Calculated properties

Compound  Symmetry  Method  Remark  Bulk elastic modulus [GPa]
Nb5MnAu4  P4/mmm  PBEsol  -  200
Au5 Si1  C2/m, No. 12  SevenNet-l3i5 (machine-learned potential)  -  100
Nb1 Pb2 Ta1 Y2  P-4m2, No. 115  r2SCAN  -  95
Co4 Hf3 V1  P4/mmm, No. 123  LDA  doubtful  204
HfNbCS  P3m1  MACE-MPA-0 (machine-learned potential)  -  185
I2 Sr2 Te1  R-3m, No. 166  r²SCAN+D3(BJ)  -  16
C1 Hf6 O2  P-31m, No. 162  HSE06  -  179
Ga2 In5 N7  R3m, No. 160  MACE-MPA-0 (machine-learned potential)  -  120
LaEuAg2Cu2Ge4  C222  SevenNet-0 (machine-learned potential)  -  77
Bi1 H1 In1 K1  P3m1, No. 156  PET-OMat-S (machine-learned potential)  -  20
Ag1 Al2 Co2 Cu3  R3m, No. 160  SevenNet-l3i5 (machine-learned potential)  -  123
Cd3 Hg1 S4  R3m, No. 160  PET-OMat-S (machine-learned potential)  -  52